[r²SCAN+rVV10] P4/nmm PbClF(001) on I4/m Ba2CaWO6(001): work of separation (WoS) = 0.715 J/m2, shortest distance across the interface = 2.40 angstrom, interface dipole barrier = 4.11 eV
[r²SCAN+rVV10] R-3m RbHoSe2(10-14) on P-4m2 InGaAs2(100) [zincblende (110)]: work of separation (WoS) = 0.585 J/m2, shortest distance across the interface = 2.73 angstrom, interface dipole barrier = -1.05 eV
[r²SCAN+rVV10] 3C-Ag (100)/cubic BaS (100) (remark: this method failed a lab check: work of separation): work of separation (WoS) = 0.696 J/m2
[r²SCAN+rVV10] α-Co2Si (001)/TaN (10-10) [P-6m2]: work of separation (WoS) = 2.12 J/m2, shortest distance across the interface = 1.83 angstrom, Φ(Co2Si) − Φ(TaN) = -0.681 eV
[r²SCAN+rVV10] cubic LaPd3 (111)/cubic Si (111) (remark: this method failed a lab check: work of separation): work of separation (WoS) = 2.88 J/m2
[r²SCAN+rVV10] cubic MgAu (100)/orthorhombic TiSi (210): work of separation (WoS) = 2.21 J/m2, shortest distance across the interface = 2.42 angstrom, Φ(MgAu) − Φ(TiSi) = 0.344 eV
[r²SCAN+rVV10] α-Li2O (111)/rhombohedral Ba3As2O8 (0001): work of separation (WoS) = 0.777 J/m2, shortest distance across the interface = 1.90 angstrom, interface dipole barrier = 1.35 eV
[r²SCAN+rVV10] Fm-3m RbF(100) on Cmc21 Bi2GeO5(110), fit 2: work of separation (WoS) = 0.444 J/m2, shortest distance across the interface = 2.25 angstrom, interface dipole barrier = -0.614 eV
[r²SCAN+rVV10] I41/amd Mo2N(001) on P63/mmc Ti(10-10): work of separation (WoS) = 4.91 J/m2, shortest distance across the interface = 1.99 angstrom, Φ(Mo2N) − Φ(Ti) = -0.214 eV
[r²SCAN+rVV10] cubic BaO (100)/rhombohedral La4Ti3O12 (0001), coincidence cell 2: work of separation (WoS) = 1.13 J/m2, shortest distance across the interface = 2.26 angstrom, interface dipole barrier = -0.900 eV
[r²SCAN+rVV10] fcc Ni (111)/hexagonal GaN (0001)B, coincidence cell 2 (remark: this method failed a lab check: work of separation): work of separation (WoS) = 2.92 J/m2
[r²SCAN+rVV10] Fm-3m ScB12(100) on Fm-3m LiCl(100) (remark: this method failed a lab check: work of separation): work of separation (WoS) = 0.476 J/m2
[r²SCAN+rVV10] Cr (110)/HfSiO4 (100) (remark: this method failed a lab check: a work of adhesion's change between two substrates): interfacial cleavage energy = 1.41 J/m2, work of adhesion (capped at twice the metal surface energy) = 1.41 J/m2, contact angle = 123 °
[r²SCAN+rVV10] hexagonal ScB2 (0001)/cubic HfO2 (111), coincidence cell 2 (remark: this method failed a lab check: work of separation): work of separation (WoS) = 1.93 J/m2
[r²SCAN+rVV10] α-CaF2 (110)/pyrochlore-type La2Zr2O7 (110): work of separation (WoS) = 1.10 J/m2, shortest distance across the interface = 2.25 angstrom, interface dipole barrier = -0.258 eV
[r²SCAN+rVV10] cubic Ar (111)/β-BeO2H2 (001): work of separation (WoS) = 0.0949 J/m2, shortest distance across the interface = 2.85 angstrom, interface dipole barrier = -0.0866 eV
[r²SCAN+rVV10] Fm-3m Al(111) on P63/mmc TaS2(0001): work of separation (WoS) = 1.12 J/m2, shortest distance across the interface = 2.48 angstrom, Φ(Al) − Φ(TaS2) = -1.92 eV
[r²SCAN+rVV10] Fm-3m TaN(100) on Fm-3m NbN(100), fit 2: work of separation (WoS) = 1.90 J/m2, shortest distance across the interface = 2.11 angstrom, Φ(TaN) − Φ(NbN) = 0.179 eV
[r²SCAN+rVV10] cubic NaF (100)/rhombohedral RbPrSe2 (10-14): work of separation (WoS) = 0.401 J/m2, shortest distance across the interface = 2.51 angstrom, interface dipole barrier = -1.15 eV
[r²SCAN+rVV10] Fm-3m LiCl(100) on I41/a CaZnF4(001): work of separation (WoS) = 0.907 J/m2, shortest distance across the interface = 1.84 angstrom, interface dipole barrier = -0.404 eV
[r²SCAN+rVV10] orthorhombic GdScO3 (100)/cubic SrTiO3 (110): work of separation (WoS) = 2.88 J/m2, shortest distance across the interface = 1.98 angstrom, interface dipole barrier = -0.270 eV
[r²SCAN+rVV10] hexagonal Co (0001)/t-HfO2 (101) (remark: this method failed a lab check: work of separation): work of separation (WoS) = 1.35 J/m2
[r²SCAN+rVV10] cubic LiBr (100)/monoclinic Cu2GeSe3 (010), coincidence cell 2: work of separation (WoS) = 0.283 J/m2, shortest distance across the interface = 2.61 angstrom, interface dipole barrier = -0.627 eV
[r²SCAN+rVV10] Fm-3m MgO(100) on R-3m Ca2AsI(10-14): work of separation (WoS) = 0.510 J/m2, shortest distance across the interface = 2.47 angstrom, interface dipole barrier = -0.977 eV